Simulation summary

Calculations on Ga1 Nb1 Zr1 (P63/mmc) with r2SCAN meta-GGA yield a net spin moment of 0.00 μB per atom.